With RPBE+D3, we obtain for InB₅N₆ in P3m1 a DOS within ~0.4 eV of EF of 0.139 states/eV per atom.
With PBE+D3(BJ), we obtain for Cd₂AsBr in P3m1 a DOS within ~0.4 eV of EF of 0.309 states/eV per atom.
With r²SCAN, we obtain for Ru₇Nb₅TaTi in Amm2 a DOS within ~0.4 eV of EF of 0.777 states/eV per atom.
Calculations on TaSi₅C₆ in P3m1 with GGA-PBEsol yield a DOS within ~0.4 eV of EF of 0.183 states/eV per atom.
Calculations on Zn₄Mn in Im-3m (uniaxial ε_[001] = +2%, ε⊥ = 0) with GGA-PBEsol (remark: not the ground state; doubtful) yield a DOS within ~0.4 eV of EF of 0.754 states/eV per atom.
With rev-vdW-DF2, we obtain for Hf₈C₅ in R-3m (in the Ti₈C₅ lattice) (remark: doubtful: the average over energy may be far from the value at the Fermi level itself, and can even change the other way) a DOS within ~0.4 eV of EF of 0.364 states/eV per atom.
Calculations on ZrHf₂CN₂ in C2 (Imm2 configuration) with r²SCAN yield a DOS within ~0.4 eV of EF of 0.248 states/eV per atom.
With GGA-PBEsol, we obtain for La2CoIn5Ga5 in I-4m2 (+1% biaxial strain in the (100) plane) a DOS within ~0.4 eV of EF of 0.399 states/eV per atom.